Calculated properties

Calculations on monoclinic P21/c Hf0.5Zr0.5O2 co-doped with Sr (6.25%) and Nb (12.5%) on the cation sublattice (stress-free, Hf13Zr13Nb4Sr2O64 SQS supercell, one configuration) with r²SCAN+rVV10 yield an effective coordination number of Sr of 6.8, a d_mean(Sr), bond length of 2.378 Å, an effective coordination number of O of 3.3 and a d_mean(O), bond length of 2.123 Å.
Calculations on antipolar orthorhombic (Pbca) Hf0.75Zr0.25O2 with Sr on 3.12% of the cation sites and compensating vacancies on 1.56% of the O sites (stress-free, one quasi-random Hf23Zr8SrO63 cell) with r²SCAN+rVV10 yield an effective coordination number of Sr of 6.3, a d_mean(Sr), bond length of 2.450 Å, an effective coordination number of Hf of 6.7, a d_mean(Hf), bond length of 2.130 Å, an effective coordination number of Zr of 6.6 and a d_mean(Zr), bond length of 2.143 Å.